Relaxed structures from a DFT study of Cl on S's site in Ge4SeS3 (P-1)

They can include metastable forms and reference structures, such as a clean host or a free molecule. Learned potentials proposed many of the starting structures, and made any amorphous part.

A periodic cell (ClGe32S23Se8, charge +1), relaxed in r2SCAN+rVV10:
64
Lattice="2.3529 -11.3034 -0.0003 -11.5463 -0.0593 -0.0006 -3.515 2.8268 -10.6645" pbc="T T T"
Ge -12.551 -7.447 -9.456
Ge -6.888 -7.396 -9.427
Ge -10.297 -4.626 -9.37
Ge -8.044 -1.787 -9.438
Ge -2.242 -1.771 -9.435
Ge -11.448 1.004 -9.383
Ge -5.7 0.969 -9.411
Ge -4.552 -4.582 -9.347
S -3.428 -7.854 -9.167
S -9.233 -7.865 -9.103
S -12.684 -5.043 -9.078
S -6.936 -4.988 -9.074
S -10.413 -2.212 -9.092
S -4.634 -2.186 -9.098
S -13.843 0.591 -9.102
S -8.09 0.635 -9.089
S -5.169 0.659 -7.053
Se -6.366 -7.783 -6.959
Se -0.592 -7.779 -6.958
S -9.785 -5.039 -7.01
S -4.009 -4.995 -7.014
S -10.934 0.615 -7.015
Se -7.54 -2.132 -6.941
Se -1.756 -2.119 -6.931
Ge -2.789 1.001 -6.752
Ge -9.632 -7.439 -6.719
Ge -3.89 -7.371 -6.724
Ge -7.417 -4.656 -6.695
Ge -1.617 -4.638 -6.713
Ge -10.786 -1.791 -6.716
Ge -5.033 -1.74 -6.718
Ge -8.564 0.986 -6.725
Ge -9.903 -9.591 -3.953
Ge -4.348 -9.513 -3.966
Ge -7.724 -6.785 -3.97
Ge -1.969 -6.586 -3.96
Ge -11.08 -3.905 -3.977
Ge -5.321 -3.836 -3.99
Ge -8.868 -1.143 -3.967
Ge -3.039 -1.089 -3.973
Se -5.21 -6.366 -3.776
S -7.522 -9.198 -3.665
Cl -1.87 -9.085 -3.681
Se -11 -6.443 -3.739
S -8.704 -3.544 -3.679
S -2.928 -3.501 -3.684
Se -12.079 -0.8 -3.741
Se -6.352 -0.693 -3.75
S -4.623 -9.149 -1.608
S -8.094 -6.353 -1.603
S -2.335 -6.321 -1.601
S -5.795 -3.511 -1.62
S -0.012 -3.52 -1.601
S -3.43 -0.761 -1.558
S -9.226 -0.716 -1.588
S 1.251 -9.172 -1.547
Ge -7.01 -9.597 -1.286
Ge -4.724 -6.72 -1.274
Ge -8.188 -3.928 -1.323
Ge -2.409 -3.888 -1.304
Ge -10.458 -6.813 -1.236
Ge -11.592 -1.167 -1.243
Ge -5.83 -1.1 -1.248
Ge -0.953 -9.79 -0.699

A periodic cell (ClGe32S23Se8, charge -1), relaxed in r2SCAN+rVV10 with forces of up to 0.13 eV/Å left:
64
Lattice="2.3529 -11.3034 -0.0003 -11.5463 -0.0593 -0.0006 -3.515 2.8268 -10.6645" pbc="T T T"
Ge -12.567 -7.464 -9.512
Ge -6.804 -7.432 -9.358
Ge -10.255 -4.66 -9.37
Ge -8.021 -1.773 -9.424
Ge -2.227 -1.781 -9.42
Ge -11.435 1.014 -9.387
Ge -5.68 1.019 -9.433
Ge -4.477 -4.653 -9.289
S -3.417 -7.832 -9.232
S -9.173 -7.87 -9.099
S -12.642 -5.044 -9.121
S -6.866 -5.015 -9.062
S -10.389 -2.229 -9.093
S -4.606 -2.233 -9.091
S -13.835 0.591 -9.099
S -8.074 0.649 -9.078
S -5.158 0.648 -7.065
Se -0.607 -7.788 -6.994
S -9.739 -5.065 -6.992
S -10.921 0.612 -7.026
Se -6.325 -7.791 -6.877
S -3.92 -5.045 -6.934
Se -7.518 -2.156 -6.925
Se -1.737 -2.133 -6.915
Ge -9.584 -7.47 -6.685
Ge -7.364 -4.692 -6.671
Ge -1.535 -4.664 -6.709
Ge -10.765 -1.791 -6.721
Ge -5.006 -1.756 -6.725
Ge -8.535 0.986 -6.695
Ge -2.773 0.99 -6.736
Ge -3.738 -7.419 -6.502
Ge -2.006 -6.191 -4.106
Ge -9.96 -9.53 -3.961
Ge -4.162 -9.433 -4.006
Ge -7.814 -6.709 -3.989
Ge -11.173 -3.931 -3.989
Ge -5.448 -3.761 -3.965
Ge -8.886 -1.111 -3.962
Ge -3.125 -1.023 -3.926
Se -10.972 -6.449 -3.783
Se -5.278 -6.301 -3.761
Se -12.128 -0.771 -3.77
Se -6.364 -0.674 -3.754
Cl -1.776 -9.212 -3.691
S -7.568 -9.132 -3.706
S -8.744 -3.509 -3.671
S -3.046 -3.457 -3.676
S -4.603 -9.128 -1.653
S -2.377 -6.292 -1.701
S 1.221 -9.162 -1.551
S -8.164 -6.323 -1.598
S -5.862 -3.489 -1.581
S -0.077 -3.521 -1.613
S -9.256 -0.683 -1.598
S -3.453 -0.782 -1.528
Ge -7.008 -9.54 -1.355
Ge -4.736 -6.708 -1.295
Ge 1.011 -6.74 -1.27
Ge -8.27 -3.905 -1.323
Ge -2.493 -3.894 -1.31
Ge -11.637 -1.155 -1.283
Ge -5.869 -1.071 -1.25
Ge -0.989 -9.776 -0.746

A periodic cell (ClGe32S23Se8, atomic moments summing to 0.5 μB), relaxed in r2SCAN+rVV10:
64
Lattice="2.3529 -11.3034 -0.0003 -11.5463 -0.0593 -0.0006 -3.515 2.8268 -10.6645" pbc="T T T"
Ge -12.553 -7.447 -9.473
Ge -6.863 -7.408 -9.406
Ge -10.292 -4.63 -9.36
Ge -8.029 -1.773 -9.434
Ge -2.228 -1.76 -9.43
Ge -11.44 1.026 -9.392
Ge -5.686 1.006 -9.423
Ge -4.529 -4.599 -9.32
S -3.425 -7.831 -9.179
S -9.22 -7.853 -9.1
S -12.68 -5.035 -9.08
S -6.916 -4.992 -9.066
S -10.4 -2.205 -9.095
S -4.618 -2.189 -9.1
S -13.838 0.604 -9.1
S -8.079 0.646 -9.089
S -5.171 0.664 -7.061
Se -0.591 -7.77 -6.967
S -9.773 -5.041 -6.989
S -3.992 -5.011 -6.976
S -10.934 0.628 -7.023
Se -6.362 -7.78 -6.93
Se -7.537 -2.133 -6.932
Se -1.756 -2.117 -6.92
Ge -9.611 -7.447 -6.693
Ge -3.853 -7.394 -6.657
Ge -7.405 -4.663 -6.682
Ge -1.602 -4.645 -6.705
Ge -10.784 -1.777 -6.723
Ge -5.029 -1.734 -6.724
Ge -8.555 0.99 -6.711
Ge -2.784 1.011 -6.742
Ge -9.932 -9.542 -3.968
Ge -4.319 -9.478 -4.003
Ge -7.761 -6.741 -3.987
Ge -2 -6.494 -4
Ge -11.094 -3.884 -3.978
Ge -5.335 -3.825 -3.989
Ge -8.857 -1.119 -3.964
Ge -3.048 -1.08 -3.959
Se -10.999 -6.417 -3.75
Se -5.226 -6.354 -3.771
Se -12.088 -0.768 -3.763
Se -6.343 -0.676 -3.765
S -7.547 -9.158 -3.697
Cl -1.859 -9.071 -3.709
S -8.707 -3.525 -3.676
S -2.933 -3.506 -3.681
S 1.232 -9.154 -1.55
S -4.625 -9.142 -1.631
S -8.126 -6.343 -1.6
S -2.35 -6.323 -1.619
S -5.806 -3.51 -1.617
S -0.023 -3.507 -1.6
S -3.428 -0.777 -1.552
S -9.239 -0.693 -1.593
Ge -7.019 -9.56 -1.322
Ge -4.739 -6.722 -1.27
Ge -8.206 -3.928 -1.321
Ge -2.425 -3.903 -1.296
Ge -11.609 -1.147 -1.262
Ge -5.832 -1.097 -1.257
Ge 1.046 -6.734 -1.241
Ge -0.981 -9.771 -0.742

A periodic cell (ClGe32S23Se8, charge +1), relaxed in r2SCAN+rVV10:
64
Lattice="2.3529 -11.3034 -0.0003 -11.5463 -0.0593 -0.0006 -3.515 2.8268 -10.6645" pbc="T T T"
Ge -1.04 -7.558 -9.428
Ge -6.832 -7.432 -9.449
Ge -10.125 -4.637 -9.379
Ge -4.526 -4.564 -9.356
Ge -8.009 -1.77 -9.421
Ge -2.306 -1.738 -9.445
Ge -11.477 0.993 -9.38
Ge -5.712 1.034 -9.358
S -9.203 -7.89 -9.108
S -3.412 -7.839 -9.093
Cl -12.594 -5.085 -9.081
S -6.914 -5.003 -9.076
S -10.38 -2.255 -9.103
S -4.679 -2.147 -9.099
S -13.887 0.63 -9.073
S -8.099 0.642 -9.081
Se -6.333 -7.799 -6.953
S -9.756 -5.059 -7.028
S -4.067 -4.986 -6.96
S -10.939 0.588 -7.025
S -5.188 0.663 -7.001
Se -0.575 -7.716 -6.936
Se -7.547 -2.141 -6.928
Se -1.792 -2.044 -6.922
Ge -9.59 -7.467 -6.739
Ge -3.829 -7.396 -6.708
Ge -7.387 -4.67 -6.69
Ge -10.806 -1.814 -6.722
Ge -5.041 -1.736 -6.715
Ge -8.567 0.979 -6.711
Ge -2.814 1.041 -6.678
Ge -1.945 -4.398 -5.988
Ge -9.881 -9.56 -3.993
Ge -4.145 -9.507 -3.984
Ge -7.681 -6.803 -3.983
Ge -11.056 -3.908 -3.958
Ge -5.408 -3.876 -4.005
Ge -8.863 -1.13 -3.985
Ge -3.088 -1.018 -4.007
Ge -1.905 -6.758 -3.932
Se -10.943 -6.43 -3.767
Se -5.178 -6.388 -3.753
S -2.977 -3.475 -3.763
Se -6.353 -0.729 -3.755
S -7.511 -9.199 -3.687
S -1.763 -9.138 -3.676
S -8.698 -3.542 -3.682
Se -12.119 -0.781 -3.748
S -4.61 -9.164 -1.613
S 1.179 -9.152 -1.624
S -8.075 -6.376 -1.609
S -2.295 -6.316 -1.575
S -5.783 -3.52 -1.631
S -0.006 -3.514 -1.596
S -9.252 -0.715 -1.611
S -3.479 -0.673 -1.627
Ge -7.004 -9.589 -1.328
Ge -1.203 -9.559 -1.314
Ge -10.447 -6.799 -1.289
Ge -4.691 -6.754 -1.263
Ge -8.171 -3.956 -1.315
Ge -2.375 -3.916 -1.303
Ge -11.619 -1.139 -1.262
Ge -5.857 -1.098 -1.264

A periodic cell (ClGe32S23Se8, charge -1), relaxed in r2SCAN+rVV10:
64
Lattice="2.3529 -11.3034 -0.0003 -11.5463 -0.0593 -0.0006 -3.515 2.8268 -10.6645" pbc="T T T"
Ge -1.05 -7.511 -9.463
Ge -6.802 -7.426 -9.453
Ge -10.064 -4.639 -9.395
Ge -4.504 -4.603 -9.363
Ge -7.995 -1.82 -9.402
Ge -2.266 -1.76 -9.427
Ge -11.462 1.015 -9.367
Ge -5.701 1.047 -9.344
S -9.188 -7.871 -9.101
S -3.407 -7.836 -9.087
Cl -12.683 -5.072 -9.076
S -6.898 -5.008 -9.065
S -10.371 -2.247 -9.096
S -4.645 -2.16 -9.103
S -13.872 0.626 -9.076
S -8.088 0.626 -9.074
Se -6.343 -7.799 -6.954
Se -0.582 -7.729 -6.962
S -9.76 -5.052 -7.033
S -10.931 0.579 -7.005
S -5.172 0.649 -6.982
S -4.073 -4.982 -6.931
Se -7.525 -2.168 -6.885
Se -1.77 -2.091 -6.876
Ge -9.587 -7.446 -6.713
Ge -3.824 -7.368 -6.652
Ge -10.795 -1.838 -6.71
Ge -5.018 -1.767 -6.717
Ge -8.563 0.979 -6.71
Ge -2.801 1.038 -6.687
Ge -7.346 -4.713 -6.642
Ge -1.841 -4.492 -6.03
Ge -9.916 -9.526 -3.962
Ge -4.157 -9.488 -3.963
Ge -7.716 -6.739 -3.986
Ge -11.093 -3.864 -3.98
Ge -5.408 -3.858 -4.032
Ge -8.866 -1.144 -3.963
Ge -3.091 -1.07 -3.993
Ge -1.918 -6.71 -3.914
Se -10.935 -6.401 -3.774
Se -5.187 -6.366 -3.774
S -7.549 -9.156 -3.705
S -1.779 -9.111 -3.701
S -8.688 -3.544 -3.658
S -2.945 -3.515 -3.748
Se -12.131 -0.76 -3.719
Se -6.362 -0.718 -3.723
S -4.629 -9.149 -1.594
S 1.149 -9.124 -1.596
S -8.075 -6.37 -1.581
S -5.807 -3.542 -1.612
S -0.035 -3.521 -1.586
S -9.273 -0.705 -1.587
S -3.494 -0.684 -1.611
S -2.309 -6.338 -1.525
Ge -7.028 -9.562 -1.333
Ge -1.237 -9.547 -1.318
Ge -10.48 -6.735 -1.266
Ge -8.205 -3.953 -1.277
Ge -2.423 -3.921 -1.284
Ge -4.724 -6.707 -1.239
Ge -11.644 -1.159 -1.233
Ge -5.872 -1.137 -1.236

A periodic cell (ClGe32S23Se8, atomic moments summing to 0.5 μB), relaxed in r2SCAN+rVV10:
64
Lattice="2.3529 -11.3034 -0.0003 -11.5463 -0.0593 -0.0006 -3.515 2.8268 -10.6645" pbc="T T T"
Ge -6.815 -7.436 -9.461
Ge -2.306 -1.723 -9.456
Ge -1.021 -7.581 -9.446
Ge -10.124 -4.649 -9.388
Ge -4.518 -4.586 -9.383
Ge -8.014 -1.778 -9.425
Ge -11.481 1.017 -9.391
Ge -5.7 1.033 -9.357
S -9.194 -7.876 -9.108
S -3.391 -7.853 -9.097
Cl -12.613 -5.087 -9.095
S -6.905 -5.01 -9.088
S -10.384 -2.256 -9.106
S -4.675 -2.157 -9.114
S -13.894 0.65 -9.073
S -8.096 0.639 -9.086
Se -6.325 -7.799 -6.964
S -9.749 -5.064 -7.024
S -4.049 -5 -6.96
S -10.942 0.592 -7.035
S -5.185 0.654 -6.996
Se -0.568 -7.72 -6.944
Se -7.54 -2.154 -6.925
Se -1.79 -2.066 -6.92
Ge -9.572 -7.462 -6.716
Ge -3.805 -7.394 -6.684
Ge -7.368 -4.688 -6.688
Ge -10.817 -1.812 -6.724
Ge -5.039 -1.749 -6.724
Ge -8.569 0.983 -6.714
Ge -2.809 1.042 -6.664
Ge -1.913 -4.436 -5.976
Ge -9.9 -9.548 -3.997
Ge -4.149 -9.506 -4
Ge -7.691 -6.785 -4.012
Ge -1.9 -6.748 -3.955
Ge -11.065 -3.907 -3.963
Ge -5.404 -3.894 -4.019
Ge -8.86 -1.147 -3.989
Ge -3.088 -1.047 -4.014
Se -10.926 -6.43 -3.768
Se -5.17 -6.399 -3.758
S -2.966 -3.5 -3.761
Se -12.129 -0.78 -3.754
Se -6.356 -0.737 -3.761
S -7.528 -9.186 -3.713
S -1.767 -9.133 -3.71
S -8.692 -3.554 -3.678
S -4.613 -9.172 -1.623
S 1.167 -9.148 -1.624
S -8.067 -6.385 -1.612
S -2.297 -6.345 -1.566
S -5.786 -3.54 -1.631
S -0.014 -3.527 -1.589
S -9.264 -0.712 -1.615
S -3.482 -0.678 -1.634
Ge -7.011 -9.578 -1.347
Ge -1.219 -9.552 -1.328
Ge -10.452 -6.787 -1.278
Ge -8.18 -3.974 -1.306
Ge -2.39 -3.95 -1.287
Ge -11.63 -1.15 -1.267
Ge -5.857 -1.121 -1.27
Ge -4.7 -6.755 -1.25

A periodic cell (ClGe32S23Se8, charge +1), relaxed in r2SCAN+rVV10:
64
Lattice="2.3529 -11.3034 -0.0003 -11.5463 -0.0593 -0.0006 -3.515 2.8268 -10.6645" pbc="T T T"
Ge -1.135 -7.373 -9.492
Ge -6.865 -7.409 -9.422
Ge -8.031 -1.778 -9.398
Ge -2.283 -1.749 -9.41
Ge -5.719 1.043 -9.353
Ge -10.284 -4.646 -9.334
Ge -4.544 -4.59 -9.331
Ge -11.473 1.002 -9.337
S -9.231 -7.873 -9.053
S -3.481 -7.821 -9.113
S -12.7 -5.038 -9.088
S -6.93 -4.992 -9.056
S -10.406 -2.231 -9.061
S -4.653 -2.177 -9.06
S -8.1 0.645 -9.051
S -13.868 0.604 -9.041
S -9.776 -5.048 -6.982
S -4.012 -5.001 -6.994
S -10.944 0.6 -6.986
S -5.184 0.656 -7.003
Se -6.366 -7.793 -6.922
Se -0.557 -7.802 -6.907
Se -7.548 -2.134 -6.904
Se -1.755 -2.133 -6.914
Ge -3.875 -7.406 -6.753
Ge -9.565 -7.442 -6.681
Ge -7.403 -4.655 -6.679
Ge -1.641 -4.634 -6.724
Ge -10.785 -1.806 -6.688
Ge -5.044 -1.748 -6.691
Ge -8.571 0.978 -6.677
Ge -2.805 0.959 -6.675
Ge -1.648 -6.977 -4.558
Ge -9.875 -9.555 -3.961
Ge -4.107 -9.51 -3.973
Ge -7.655 -6.786 -3.992
Ge -11.115 -3.908 -3.953
Ge -5.349 -3.846 -3.954
Ge -3.096 -1.081 -3.973
Ge -8.875 -1.119 -3.94
S -7.502 -9.192 -3.676
S -1.706 -9.236 -3.7
Se -10.899 -6.427 -3.707
Se -5.147 -6.371 -3.721
S -2.964 -3.495 -3.666
Se -12.12 -0.773 -3.747
Se -6.357 -0.725 -3.717
S -8.749 -3.523 -3.635
S 1.222 -9.177 -1.564
S -4.615 -9.144 -1.589
S -8.052 -6.361 -1.597
Cl -2.377 -6.247 -1.584
S -5.818 -3.51 -1.583
S -0.085 -3.466 -1.579
S -9.255 -0.702 -1.573
S -3.464 -0.683 -1.574
Ge -7.008 -9.589 -1.318
Ge -1.18 -9.553 -1.299
Ge -8.202 -3.935 -1.282
Ge -2.473 -3.704 -1.311
Ge -11.633 -1.103 -1.251
Ge -10.415 -6.822 -1.19
Ge -4.841 -6.764 -1.237
Ge -5.86 -1.095 -1.223

A periodic cell (ClGe32S23Se8, charge -1), relaxed in r2SCAN+rVV10:
64
Lattice="2.3529 -11.3034 -0.0003 -11.5463 -0.0593 -0.0006 -3.515 2.8268 -10.6645" pbc="T T T"
Ge -1.06 -7.417 -9.455
Ge -2.281 -1.768 -9.46
Ge -6.84 -7.424 -9.435
Ge -10.249 -4.629 -9.443
Ge -11.461 0.976 -9.358
Ge -5.705 0.995 -9.41
Ge -4.485 -4.663 -9.349
Ge -8.103 -1.743 -9.3
S -9.207 -7.897 -9.073
S -3.439 -7.868 -9.098
S -12.662 -5.054 -9.094
S -6.889 -5.013 -9.09
S -4.645 -2.229 -9.099
S -13.859 0.592 -9.061
S -10.433 -2.207 -9.018
S -8.115 0.651 -9.014
S -9.743 -5.051 -7.034
S -3.962 -5.035 -6.996
S -10.955 0.614 -6.977
S -5.142 0.612 -7.006
Se -6.336 -7.809 -6.912
Se -0.573 -7.786 -6.921
Se -7.527 -2.175 -6.893
Se -1.787 -2.142 -6.932
Ge -3.816 -7.451 -6.729
Ge -9.599 -7.439 -6.693
Ge -7.379 -4.72 -6.722
Ge -1.579 -4.668 -6.717
Ge -4.992 -1.777 -6.738
Ge -2.784 0.981 -6.681
Ge -10.835 -1.796 -6.644
Ge -8.575 0.979 -6.64
Ge -5.402 -3.856 -4.074
Ge -1.777 -6.847 -4
Ge -9.844 -9.583 -3.908
Ge -4.108 -9.512 -3.883
Ge -7.612 -6.803 -3.924
Ge -11.104 -3.926 -3.868
Ge -8.876 -1.141 -3.939
Ge -3.119 -1.064 -3.941
Se -10.836 -6.468 -3.778
Se -6.341 -0.784 -3.804
S -1.68 -9.235 -3.703
Se -5.112 -6.352 -3.698
S -8.7 -3.554 -3.719
S -3.052 -3.48 -3.674
Se -12.128 -0.822 -3.698
S -7.459 -9.208 -3.615
S -4.486 -9.341 -1.553
S 1.209 -9.179 -1.556
Cl -1.946 -6.606 -1.582
S -8.059 -6.325 -1.565
S -5.86 -3.497 -1.634
S -9.221 -0.756 -1.574
S -3.542 -0.651 -1.573
S 0.082 -3.583 -1.536
Ge -8.354 -3.917 -1.351
Ge -6.813 -9.625 -1.268
Ge -1.213 -9.536 -1.319
Ge -10.419 -6.807 -1.252
Ge -3.153 -3.827 -1.323
Ge -5.946 -0.882 -1.295
Ge -4.714 -5.868 -1.208
Ge -11.589 -1.315 -1.215

A periodic cell (ClGe32S23Se8, atomic moments summing to 0.5 μB), relaxed in r2SCAN+rVV10 with forces of up to 0.12 eV/Å left:
64
Lattice="2.3529 -11.3034 -0.0003 -11.5463 -0.0593 -0.0006 -3.515 2.8268 -10.6645" pbc="T T T"
Ge -6.851 -7.429 -9.413
Ge -1.073 -7.415 -9.444
Ge -10.249 -4.617 -9.402
Ge -2.291 -1.769 -9.437
Ge -4.507 -4.655 -9.336
Ge -8.073 -1.727 -9.274
Ge -11.471 0.985 -9.343
Ge -5.735 1.017 -9.344
S -9.222 -7.885 -9.064
S -3.45 -7.868 -9.083
S -12.655 -5.06 -9.099
S -6.899 -5.018 -9.073
S -4.662 -2.232 -9.091
S -13.88 0.59 -9.062
S -10.424 -2.19 -9.017
S -8.126 0.661 -8.969
S -9.761 -5.05 -7.027
S -3.962 -5.05 -6.991
S -10.987 0.617 -6.963
S -5.164 0.602 -7.004
Se -6.339 -7.786 -6.889
Se -0.566 -7.789 -6.905
Se -7.539 -2.164 -6.858
Se -1.789 -2.146 -6.93
Ge -3.823 -7.457 -6.705
Ge -9.588 -7.439 -6.69
Ge -7.391 -4.704 -6.708
Ge -1.585 -4.663 -6.733
Ge -10.847 -1.785 -6.651
Ge -5.011 -1.798 -6.727
Ge -2.79 0.973 -6.696
Ge -8.615 1 -6.601
Ge -1.707 -6.943 -4.175
Ge -5.381 -3.908 -4.068
Ge -3.15 -1.032 -3.98
Ge -4.108 -9.57 -3.889
Ge -9.823 -9.546 -3.926
Ge -7.547 -6.823 -3.933
Ge -11.191 -3.943 -3.943
Ge -8.926 -1.157 -3.921
Se -10.82 -6.456 -3.773
Se -6.374 -0.839 -3.788
S -1.657 -9.305 -3.713
Se -5.043 -6.397 -3.654
S -8.833 -3.56 -3.654
S -3.023 -3.451 -3.723
Se -12.158 -0.775 -3.734
S -7.436 -9.226 -3.622
Cl -1.998 -6.61 -1.666
S -5.897 -3.569 -1.664
S -4.467 -9.414 -1.55
S 1.221 -9.177 -1.563
S -8.029 -6.374 -1.573
S -0.201 -3.518 -1.579
S -9.286 -0.779 -1.556
S -3.547 -0.695 -1.582
Ge -2.669 -3.601 -1.38
Ge -6.808 -9.644 -1.262
Ge -1.2 -9.542 -1.325
Ge -8.256 -3.98 -1.315
Ge -5.972 -0.905 -1.287
Ge -10.395 -6.817 -1.249
Ge -4.517 -5.742 -1.199
Ge -0.121 -1.108 -1.245

A periodic cell (ClGe32S23Se8, charge -1), relaxed in r2SCAN+rVV10 with forces of up to 0.10 eV/Å left:
64
Lattice="2.3529 -11.3034 -0.0003 -11.5463 -0.0593 -0.0006 -3.515 2.8268 -10.6645" pbc="T T T"
Ge -1.191 -7.286 -9.641
Ge -6.891 -7.355 -9.489
Ge -10.278 -4.563 -9.471
Ge -4.517 -4.605 -9.351
Ge -2.278 -1.73 -9.433
Ge -5.702 1.016 -9.429
Ge -8.082 -1.728 -9.299
Ge -11.455 1.028 -9.341
S -9.242 -7.845 -9.081
S -3.502 -7.832 -9.148
S -12.743 -4.966 -9.127
S -6.924 -4.949 -9.072
S -4.644 -2.19 -9.064
S -10.441 -2.16 -9.014
S -13.855 0.638 -9.046
S -8.107 0.669 -9.024
S -9.768 -5.011 -7.045
S -3.995 -5.02 -6.998
S -10.952 0.647 -6.965
S -5.15 0.642 -7.025
Se -6.355 -7.758 -6.946
Se -0.576 -7.755 -6.935
Se -7.54 -2.11 -6.857
Se -1.788 -2.11 -6.893
Ge -3.847 -7.431 -6.776
Ge -1.621 -4.632 -6.752
Ge -9.589 -7.388 -6.704
Ge -7.411 -4.653 -6.698
Ge -5.007 -1.747 -6.696
Ge -2.796 1.004 -6.675
Ge -10.83 -1.767 -6.636
Ge -8.579 1.036 -6.649
Ge -1.591 -6.943 -4.508
Ge -5.355 -3.817 -4.051
Ge -7.649 -6.726 -3.969
Ge -9.85 -9.55 -3.871
Ge -4.091 -9.434 -3.879
Ge -11.086 -3.853 -3.882
Ge -8.827 -1.064 -3.934
Ge -3.055 -1.149 -3.896
Se -10.784 -6.409 -3.806
S -1.66 -9.255 -3.733
Se -5.149 -6.305 -3.708
S -8.683 -3.476 -3.71
Se -12.085 -0.779 -3.682
Se -6.313 -0.68 -3.734
S -7.484 -9.136 -3.634
S -2.997 -3.566 -3.612
S -4.524 -9.071 -1.556
Cl -1.871 -6.491 -1.608
S -8.078 -6.257 -1.603
S -5.872 -3.465 -1.646
S -9.183 -0.662 -1.57
S 1.198 -9.125 -1.506
S 0.124 -3.515 -1.547
S -3.474 -0.692 -1.546
Ge -8.318 -3.846 -1.35
Ge -6.839 -9.516 -1.292
Ge -1.231 -9.536 -1.335
Ge -10.471 -6.706 -1.261
Ge -3.006 -4.236 -1.286
Ge -4.84 -6.127 -1.218
Ge -11.54 -1.249 -1.209
Ge -5.865 -1.038 -1.248

A periodic cell (ClGe72S53Se18, charge -1), relaxed in r2SCAN+rVV10:
144
Lattice="6.8548 8.5378 -10.6638 6.9353 8.5062 10.6651 10.3842 -8.4173 -10.6642" pbc="T T T"
Se 17.812 0.823 -17.572
Ge 14.549 1.183 -17.377
Ge 13.03 4.741 -14.836
Ge 16.61 1.727 -14.629
Ge 18.847 4.771 -14.56
Ge 14.232 -0.928 -14.524
Se 13.264 2.287 -14.342
S 21.244 5.137 -14.344
S 15.342 5.163 -14.346
S 12.501 5.085 -12.365
S 18.343 5.026 -12.261
S 11.482 -3.452 -12.238
S 13.817 -0.634 -12.235
Cl 16.466 1.934 -12.209
S 10.293 2.268 -12.228
Ge 10.105 4.671 -11.987
Ge 15.426 4.807 -11.991
Ge 11.531 -0.984 -11.942
Ge 13.715 2.82 -11.867
Ge 18.278 7.367 -11.909
Ge 12.499 7.559 -11.924
Ge 15.05 -1.596 -9.496
Ge 19.624 4.06 -9.49
Ge 10.47 -7.321 -9.403
Ge 12.806 -4.502 -9.381
Ge 9.319 -1.66 -9.441
Ge 11.674 1.179 -9.441
Ge 8.123 3.984 -9.415
Ge 16.214 6.821 -9.402
Ge 21.985 6.862 -9.381
Ge 17.417 1.169 -9.323
Ge 13.849 4.06 -9.273
Ge 10.454 6.79 -9.333
S 10.414 -4.906 -9.058
S 12.691 -2.083 -9.097
S 9.264 0.755 -9.085
S 15.022 0.815 -9.068
S 17.261 3.595 -9.097
S 19.6 6.471 -9.073
S 10.345 9.218 -9.079
S 16.12 9.261 -9.091
S 21.888 9.288 -9.082
S 11.511 3.6 -9.035
S 8.064 6.403 -9.049
S 13.814 6.463 -9.014
S 7.549 -4.942 -7.007
Se 15.555 -2.016 -6.977
S 6.398 0.699 -7.018
S 12.178 0.723 -7.038
Se 20.145 3.651 -6.978
S 5.184 6.352 -7.024
S 10.957 6.402 -6.972
S 16.762 6.401 -7.01
Se 9.79 -2.055 -6.938
Se 8.598 3.585 -6.932
Se 14.388 3.615 -6.87
Se 13.203 9.3 -6.927
Se 18.979 9.301 -6.915
Ge 9.924 -4.572 -6.698
Ge 6.534 -1.703 -6.742
Ge 12.309 -1.67 -6.721
Ge 8.771 1.058 -6.722
Ge 14.532 1.063 -6.707
Ge 5.324 3.952 -6.733
Ge 11.09 3.989 -6.667
Ge 16.921 4.008 -6.727
Ge 7.548 6.706 -6.687
Ge 13.326 6.787 -6.65
Ge 19.12 6.767 -6.69
Ge 9.951 9.642 -6.712
Ge 15.727 9.658 -6.729
Ge 8.422 -0.966 -3.966
Ge 5.028 1.865 -3.984
Ge 10.816 1.87 -3.956
Ge 16.58 1.919 -3.961
Ge 7.253 4.634 -3.959
Ge 15.464 7.585 -3.952
Ge 14.214 13.217 -3.984
Ge 14.211 -0.998 -3.939
Ge 13.04 4.668 -3.924
Ge 18.822 4.672 -3.931
Ge 9.635 7.551 -3.949
Ge 11.881 10.337 -3.945
Ge 17.69 10.345 -3.924
Se 4.02 4.93 -3.771
Se 8.714 10.637 -3.772
Se 5.172 -0.676 -3.741
Se 10.933 -0.653 -3.723
Se 16.723 -0.605 -3.745
S 7.395 2.227 -3.698
S 18.952 2.264 -3.673
Se 9.774 5.019 -3.743
Se 15.558 5.053 -3.722
S 6.281 7.761 -3.696
S 12.011 7.921 -3.672
Se 14.406 10.701 -3.742
S 16.582 13.592 -3.678
S 13.177 2.255 -3.644
S 17.822 7.95 -3.631
S 2.263 -0.655 -1.59
S 7.999 -0.564 -1.582
S 13.812 -0.599 -1.58
S 4.54 2.156 -1.614
S 10.296 2.218 -1.606
S 16.09 2.228 -1.597
S 6.866 4.98 -1.589
S 12.624 5.082 -1.571
S 9.165 7.841 -1.589
S 14.921 7.901 -1.6
S 11.502 10.73 -1.588
S 13.738 13.55 -1.616
Ge 2.154 1.771 -1.319
Ge 13.699 1.809 -1.296
Ge 7.899 1.864 -1.334
Ge 4.48 4.6 -1.282
Ge 10.246 4.633 -1.26
Ge 6.763 7.421 -1.315
Ge 12.531 7.512 -1.319
Ge 9.116 10.275 -1.263
Ge 14.86 10.317 -1.255
Ge 11.339 13.148 -1.327
Ge 13.676 15.958 -1.262
Ge 16.058 4.652 -1.243
Ge 11.639 1.142 1.247
Ge 10.471 6.802 1.235
Ge 5.862 1.134 1.253
Ge 8.198 3.941 1.295
Ge 13.968 3.977 1.295
Ge 12.807 9.624 1.291
S 5.811 3.544 1.599
S 11.582 3.567 1.593
S 8.101 6.362 1.58
S 13.869 6.399 1.565
S 10.422 9.216 1.599
S 12.691 12.047 1.569
S 2.942 3.506 3.643
S 8.721 3.527 3.653
Se 10.957 6.416 3.723
S 7.55 9.176 3.682
Ge 7.675 6.764 3.942
Ge 5.303 3.886 3.962
Ge 11.087 3.892 3.953
Ge 9.921 9.558 3.959
Ge 9.589 7.458 6.707
